First-principles data

According to LAK on r²SCAN geometries, an In atom (bonded to 6 O; 3.02 Å from the defect) at an O vacancy holding two H (charge 0; as two H on metals; the missing O was bonded to 3 In; nearest metals In at 1.8 Å, In at 2.2 Å, In at 2.3 Å, In at 3.1 Å and In at 3.3 Å) in amorphous In-Zn-O with In:Zn = 5:1 (remark: such values missed their lab check, which had only other elements; a learned potential made the glass; includes a lasting rearrangement of the glass) has a quadrupole coupling constant C_Q of ¹¹⁵In of -222 MHz.

At the PBEsol on rescaled r²SCAN geometries level, an unsupported 0.62-nm-thick nanosheet with (110) faces, made of OsSi in Pm-3m (number of atomic layers N = 3) (remark: this method missed its lab check on elements' work functions) shows a work function of 5.11 eV.